tetragonal Y₂Ge₂O₇ by r²SCAN+rVV10 → mass per unit volume 5.06 g/cm3, decomposition energy ΔE_d (compound minus competing phases) 30 meV/atom, crystal binding energy relative to isolated atoms 6.24 eV per atom
SnSi5 in P-3m1 by r²SCAN → mass per unit volume 3.21 g/cm3, decomposition energy ΔE_d (compound minus competing phases) 98 meV/atom, crystal binding energy relative to isolated atoms 4.34 eV per atom
ZrPd2Pt in Cmcm by r²SCAN → mass per unit volume 12.81 g/cm3, decomposition energy ΔE_d (compound minus competing phases) -7 meV/atom, total density of states (TDOS) at E_F 0.29 per eV per atom
Li₆MgCl₈ in P-42m, No. 111 by r²SCAN → mass per unit volume 1.77 g/cm3, decomposition energy ΔE_d (compound minus competing phases) 28 meV/atom, crystal binding energy relative to isolated atoms 3.50 eV per atom
GeTe in R-3m, No. 166 by r²SCAN+rVV10 → mass per unit volume 5.84 g/cm3, decomposition energy ΔE_d (compound minus competing phases) -39 meV/atom, crystal binding energy relative to isolated atoms 3.35 eV per atom, total density of states (TDOS) at E_F 0.06 per eV per atom [experiment: GeTe (R3m): cohesive energy = 589 kJ/mol (heats of formation); GeTe (rhombohedral, low-temperature, R3m): density = 6.29 g/cm³ (x-ray density)]
ZnSi4C3N2 in I-4m2 by r²SCAN → mass per unit volume 3.91 g/cm3, decomposition energy ΔE_d (compound minus competing phases) 85 meV/atom, crystal binding energy relative to isolated atoms 5.76 eV per atom
HfZr7O12S4 in P2221 by r²SCAN → mass per unit volume 6.31 g/cm3, decomposition energy ΔE_d (compound minus competing phases) 38 meV/atom, crystal binding energy relative to isolated atoms 7.08 eV per atom
hexagonal Li₂O₂ in P6₃/mmc, No. 194 by r²SCAN → mass per unit volume 2.39 g/cm3, decomposition energy ΔE_d (compound minus competing phases) -34 meV/atom, crystal binding energy relative to isolated atoms 3.74 eV per atom [experiment: density = 2.363 g/cm³ (hexagonal)]
DyYNi₃P₃O in P4/nmm, No. 129 by r²SCAN → mass per unit volume 6.95 g/cm3, decomposition energy ΔE_d (compound minus competing phases) 16 meV/atom, total density of states (TDOS) at E_F 0.46 per eV per atom
ordered Mg₀.₈Cd₀.₂S in R-3m, No. 166 by r²SCAN → mass per unit volume 3.38 g/cm3, decomposition energy ΔE_d (compound minus competing phases) 27 meV/atom, crystal binding energy relative to isolated atoms 3.75 eV per atom
Cr₆AlSi₂B₆ in Cmmm, No. 65 by r²SCAN → mass per unit volume 5.71 g/cm3, crystal binding energy relative to isolated atoms 5.08 eV per atom, total density of states (TDOS) at E_F 0.276 per eV per atom
ordered Mg₀.₅Zn₀.₅O in Pna2₁, No. 33 by r²SCAN → mass per unit volume 4.28 g/cm3, decomposition energy ΔE_d (compound minus competing phases) 52 meV/atom, crystal binding energy relative to isolated atoms 4.47 eV per atom
KFe₃Ti₃NbO₁₂ in R3, No. 146 by r²SCAN+U → mass per unit volume 4.89 g/cm3, decomposition energy ΔE_d (compound minus competing phases) 54 meV/atom
Sc₃ReC₄ in Immm, No. 71 by r²SCAN → mass per unit volume 6.59 g/cm3, decomposition energy ΔE_d (compound minus competing phases) 82 meV/atom, crystal binding energy relative to isolated atoms 6.79 eV per atom, total density of states (TDOS) at E_F 0.16 per eV per atom
AlSi₈As in R3m, No. 160 by r²SCAN+rVV10 → mass per unit volume 2.63 g/cm3, decomposition energy ΔE_d (compound minus competing phases) 32 meV/atom, crystal binding energy relative to isolated atoms 4.62 eV per atom
AcTaO4 in Pnma by r²SCAN → mass per unit volume 9.15 g/cm3, crystal binding energy relative to isolated atoms 7.32 eV per atom